LAK on r2SCAN geometries run on InGaZnO4 (amorphous, low density, 5.53 g/cm³), Ga atom (bonded to 4 O at 1.81 to 1.89 Å), defect-free, melt-quenched sample 6 (remark: such values missed their lab check; a learned potential made the glass) finished: C_Q (e²qQ/h) of ⁷¹Ga = 13.2 MHz